Simulation summary

magnesium- and tin-codoped wurtzite GaN, with 12.5% and 12.5% of cation sites occupied, respectively, fully relaxed, single Ga<sub>36</sub>Mg<sub>6</sub>Sn<sub>6</sub>N<sub>48</sub> SQS, single domain; r²SCAN (remark: not checked against measurements); piezoelectric modulus e<sub>33</sub>: 0.98 C/m²; piezoelectric modulus e<sub>31</sub>: -0.47 C/m²; piezoelectric modulus e<sub>15</sub>: -0.31 C/m²; piezoelectric stress constant e<sub>31</sub>,f of a clamped thin film: -0.74 C/m²
gaseous SiF2(NH3), name: amminedifluorosilicon; binary-encounter-Bethe (BEB) theory on G0W0 levels//ωB97X-D3(BJ) (remark: not checked against measurements); position of the maximum in the electron ionisation cross-section: 88 eV
SiH<sub>2</sub>Cl<sub>2</sub>* → SiHCl<sub>2</sub>* + H* on Br-precovered, Si-terminated tetragonal WSi<sub>2</sub>(112) (6.4 Br/nm²), in-plane cell area 1.24 nm²; optB88-vdW//rev-vdW-DF2 (remark: the same calculation in rev-vdW-DF2 missed its lab check on clean surfaces' barriers; the layer has a lower arrangement that the search missed; the barrier may be too high, as the path starts above the reactants' lowest state; the surface itself rearranges; the layer rearranges into a higher form than its reference, and a lower one may exist); transition-state energy relative to the gas-phase reactant: 1.18 eV
a-InGaO (In:Ga = 1:2), H atom (neighbours In at 1.80 Å (which has 5 O), In at 2.11 Å (6 O); nearest O at 2.49 and 2.52 Å) at an O vacancy with one H 2.3 Å away (charge -1; as H on metal; the missing O was bonded to 1 In and 3 Ga; the metals nearest to the vacant site are Ga at 1.6 Å, Ga at 1.7 Å, Ga at 2.3 Å, In at 2.7 Å and Ga at 3.3 Å); r²SCAN (remark: such values missed their lab check, which had only other elements; a learned potential made the glass; metals trap two of the electrons, and in HSE06 such forms are almost never as stable as charge +1); ²H QCC (C_Q): 0.047 MHz; quadrupole asymmetry parameter η: 0.42
WN (Pm-3m), interstitial C, most stable site, C next to 6 W; r²SCAN; C LVM energy (lowest of 3 modes, fixed host): 81 meV; intermediate ħω of the three localized C modes in a rigid host lattice: 81 meV; highest vibrational mode energy ħω of C (host atoms fixed): 81 meV
zinc-blende gallium(III) arsenide, interstitial W atom (W<sub>i</sub>), charge +2, spin 1, about C3v symmetry, nucleus: Ga with 4 As at 2.38 to 2.53 Å and 1 W at 2.69 Å, 2.69 Å from the atom with the most spin, mean of 3 alike; HSE (remark: the isotropic part lacks core polarization); smallest-magnitude principal value of the ⁶⁹Ga hyperfine tensor: -57.5 MHz; ⁶⁹Ga principal hyperfine coupling constant (second largest in magnitude): -58.2 MHz; ⁶⁹Ga principal hyperfine coupling constant (largest in magnitude): -61.7 MHz
O interstitial near the interfaces of a HfO<sub>2</sub>/SiO<sub>2</sub>/Si(110) gate stack, 1.6 Å into the amorphous HfO2 from interface 3, the second interface of SiO2 with HfO2, bonded to 2 Hf + 1 O at charge 0, bonded to 3 Hf at charge -2, Fermi level at the VBM of Si, against O2 molecules; HSE (remark: one site in one model; its depth differs with its charge; not checked against measurements); defect formation energy E<sub>f</sub> for q = -1: 1.26 eV
wurtzite BeO (P63mc), Li on Be's site, net spin 1 μB at charge 0 and 0 μB at charge -1; DD-r2SCAN; generalised configuration coordinate offset ΔQ between the 0 and -1 charge states: 1.17 amu^½ Å; maximum ionic displacement between the 0 and -1 charge states: 0.26 Å
reaction Co(tmeda)Cl2* → Co(tmeda)Cl* + Cl* on Si-terminated CoSi2(111) precovered with 5.4 CH3 per nm², 1.49 nm² cell, tmeda: tetramethylethylenediamine; harmonic transition-state theory on r2SCAN+rVV10//rev-vdW-DF2 (remark: the same calculation in rev-vdW-DF2 missed its lab check on clean surfaces' barriers; the surface itself rearranges; the barrier may be too low, as DFT didn't follow the whole path; may be too fast, as any rise to the separated fragments isn't counted); log10 of the forward rate coefficient in s⁻¹ at 200 °C: 11.7; log10 of the forward rate coefficient in s⁻¹ at 300 °C: 11.9; log10 of the forward rate coefficient in s⁻¹ at 400 °C: 11.9
monoclinic IGZO (P2/m, #10), N-N pair (NO–NO), Ga and Zn ordered in rows, charge -1, spin 1/2, on the O site with 2 Ga and 2 Zn at a mean 2.03 Å and the O site with 2 Ga and 2 Zn at a mean 2.03 Å, about C1 symmetry, nucleus: O with 1 Ga at 1.84 Å and 2 Zn at 1.92 to 2.02 Å, 2.83 Å from the atom with the most spin; r2SCAN on HSE06 geometries (remark: the sign means little, as η is near 1); eQV_zz/h at the ¹⁷O nucleus: 3.79 MHz
unmodified aluminum (111), ordered monolayer of the alcohol C12H26O (R-OH → RO* + ½ H2, R = dodecyl), molecular coverage 4.84 nm⁻², 1 per periodic cell; BEEF-vdW on rev-vdW-DF2 geometries (remark: not checked against measurements); bare-surface work function Φ<sub>0</sub>: 4.32 eV
single Ru adatom at an A step (square microfacet) of Ru(0001) whose edge carries Si in every third site; r2SCAN+rVV10 (remark: this method missed its lab check on metal adatoms; functionals disagree on its spin; the slab's magnetism may be an artefact; the added element's arrangement is assumed); E<sub>ads</sub> at the step foot (vs. free atom, negative = bound): -6.272 eV
WO<sub>3</sub> with an amorphous structure, reaction W-O + HF → W-F + H-O of one molecule with one W-O bond, at one 1.71 Å bond picked for a low transition state, with the attacked W bonded to 5 O, and the leaving O to 1 W, in the product; r2SCAN+rVV10 (remark: a learned potential made the glass; other bonds change too; its cells are open ones, with large voids; the attacked bond doesn't fully break); r(W_attacked–O_leaving): 1.87 Å; distance from the molecule-derived F to the attacked W site: 2.21 Å; F(molecule)–H(transferred) distance: 2.56 Å; leaving O–transferred H separation: 0.97 Å
gaseous MgMe2, name: dimethylmagnesium; binary-encounter-Bethe (BEB) theory on G0W0 levels//ωB97X-D3(BJ) (remark: not checked against measurements); total ionization cross section at an incident electron energy of 10 eV: 0.209 Å²; total ionization cross section at an incident electron energy of 12 eV: 0.877 Å²; total ionization cross section at an incident electron energy of 15 eV: 2.36 Å²; total ionization cross section at an incident electron energy of 20 eV: 4.88 Å²; total ionization cross section at an incident electron energy of 30 eV: 8.00 Å²; total ionization cross section at an incident electron energy of 50 eV: 9.99 Å²
zinc-blende GaSb (F-43m), Be on Ga's site next to interstitial H, in its lowest form at each charge; DD-r2SCAN (remark: not checked against measurements); relaxation volume in charge state 0: -1.5 Å³; rate of change of formation energy with (001) in-plane biaxial tensile strain at charge 0: 6 meV/%; dE_f/dε for uniaxial stress ∥ [110] (ε > 0 in tension, q = 0, min. over orientations): -4 meV/%; rate of change of the formation energy with uniaxial-stress tensile strain along [110], q = 0, highest value over orientations: 10 meV/%
tetragonal polymorph of Hf<sub>0.75</sub>Zr<sub>0.25</sub>O<sub>2</sub> (P42/nmc) with titanium replacing 3.12% of the host cations, cell and ions relaxed to zero stress, single Hf<sub>23</sub>Zr<sub>8</sub>TiO<sub>64</sub> SQS cell; r2SCAN+rVV10 (remark: not checked against measurements); Hill bulk modulus, B<sub>H</sub>: 198 GPa; polycrystalline shear modulus in the Hill approximation: 56 GPa